YMnAl2 (#63)
functional: PBEsol
magnetic moment per atom: 0.61 μB/atom